First-principles data

Ni-site Re (ReNi) in Cu3Au-type MnNi₃ (1 in 24) was studied in PBEsol (remark: doubtful), where its density of electronic states g(E) within roughly 0.4 eV on either side of the Fermi level equals 1.065 states/eV per atom, its spin polarisation of the electronic states near the Fermi level equals 14.63 %, its net spin magnetization integrated over the cell equals 33.5 μB and its maximum local spin moment equals 3.058 μB.
Cl substituting for P (6-fold site) in WP2 (C2/m) (1 in 24) was studied in r2SCAN, where its density of electronic states g(E) within roughly 0.4 eV on either side of the Fermi level equals 0.348 states/eV per atom.
Within r2SCAN, LiSr3IrO6 (R-3c) (remark: doubtful: the cells may differ in a second way, such as a distortion that only some of them made, so their differences needn't come from the stated change) is found to have a density of electronic states g(E) within roughly 0.4 eV on either side of the Fermi level of 0.311 states/eV per atom and a spin polarisation of the electronic states near the Fermi level of -94.35 %.
Within optB88-vdW, S-site Br (BrS) in Ti₃AgS₆ (P3̄1c) (1 in 24) is found to have a density of electronic states g(E) within roughly 0.4 eV on either side of the Fermi level of 0.534 states/eV per atom.
Within optPBE-vdW, a neutral He interstitial in Zn3Ga3Al (R-3) (28-atom cell) is found to have a density of electronic states g(E) within roughly 0.4 eV on either side of the Fermi level of 0.292 states/eV per atom.
A neutral missing Pd atom (VPd) (site 2 of 2) in Pd₃Au₁₂In (P4/mmm) (32-atom cell) was studied in LDA, where its density of electronic states g(E) within roughly 0.4 eV on either side of the Fermi level equals 0.309 states/eV per atom.
Sc₄RhPd₃ (P4/mmm) was studied in r²SCAN+rVV10, where its density of electronic states g(E) within roughly 0.4 eV on either side of the Fermi level equals 0.609 states/eV per atom.
A neutral S antisite on the Se site (SSe) (next to 3 Mo) in NbMo₃S₄Se₄ (P6̄m2) (36-atom cell) was studied in optB88-vdW, where its density of electronic states g(E) within roughly 0.4 eV on either side of the Fermi level equals 0.229 states/eV per atom.
Within rVV10, a neutral Se antisite on the Te site (SeTe) in Hf₂Se₃Te (Pm) (24-atom cell) is found to have a density of electronic states g(E) within roughly 0.4 eV on either side of the Fermi level of 0.116 states/eV per atom.
Within OFR2, N-site O (ON) in Hf₂ZrCN₂ (C2/m) (1 in 10) is found to have a density of electronic states g(E) within roughly 0.4 eV on either side of the Fermi level of 0.270 states/eV per atom.
Within LDA, Mo₂Ir₃Si₄ (Imm2) is found to have a density of electronic states g(E) within roughly 0.4 eV on either side of the Fermi level of 0.511 states/eV per atom.
Within HSEsol, Ni₅Cu₃In₄ (P3m1) is found to have a density of electronic states g(E) within roughly 0.4 eV on either side of the Fermi level of 0.360 states/eV per atom.
Ta-site Zr (ZrTa) (site 3 of 3) in Ta₅W₃ (P4/mmm) (1 in 20) was studied in BEEF-vdW, where its density of electronic states g(E) within roughly 0.4 eV on either side of the Fermi level equals 0.989 states/eV per atom.
Within r2SCAN, Ca₃Ru₄Ge₄ (I4̄3m) is found to have a density of electronic states g(E) within roughly 0.4 eV on either side of the Fermi level of 0.493 states/eV per atom.
Within OFR2, W2CrPdN (P4/mmm) is found to have a density of electronic states g(E) within roughly 0.4 eV on either side of the Fermi level of 0.884 states/eV per atom.
Within r2SCAN, a neutral missing Nb atom (VNb) in Nb₂PtNi (I4/mmm) (36-atom cell) is found to have a density of electronic states g(E) within roughly 0.4 eV on either side of the Fermi level of 0.773 states/eV per atom.
CrP₄ (C2/c) was studied in PBEsol, where its density of electronic states g(E) within roughly 0.4 eV on either side of the Fermi level equals 0.264 states/eV per atom.
A neutral missing Al atom (VAl) (next to 6 Al and 6 Cr) in TiCrAlC (P6̄m2) (32-atom cell) was studied in PBEsol, where its density of electronic states g(E) within roughly 0.4 eV on either side of the Fermi level equals 0.660 states/eV per atom, its net spin magnetization integrated over the cell equals 0.028 μB and its maximum local spin moment equals 0.129 μB.
RuIrNi₂Al₄ (R3̄m) was studied in r²SCAN-L, where its density of electronic states g(E) within roughly 0.4 eV on either side of the Fermi level equals 0.478 states/eV per atom.
Cd substituting for Hf in HfCoSi (Pnma) (1 in 8) was studied in vdW-DF-C09, where its density of electronic states g(E) within roughly 0.4 eV on either side of the Fermi level equals 0.686 states/eV per atom.
Within LDA, Ni-site Ag (AgNi) (next to 6 Au, 2 In and 3 Ni) in Ni₂AuIn₂ (P3m1) (1 in 12) is found to have a density of electronic states g(E) within roughly 0.4 eV on either side of the Fermi level of 0.541 states/eV per atom.
A neutral Te vacancy in PdBiTe (P213) (24-atom cell) was studied in HSE06, where its density of electronic states g(E) within roughly 0.4 eV on either side of the Fermi level equals 0.383 states/eV per atom.
Within PBEsol, N-site C (CN) (site 3 of 3) in Hf₅NbN₆ (P6̄m2) (1 in 24) is found to have a density of electronic states g(E) within roughly 0.4 eV on either side of the Fermi level of 0.259 states/eV per atom.
Within r2SCAN, a neutral Ti-on-Te antisite in TiPd9Te2 (P4/mmm) (24-atom cell) is found to have a density of electronic states g(E) within roughly 0.4 eV on either side of the Fermi level of 0.618 states/eV per atom.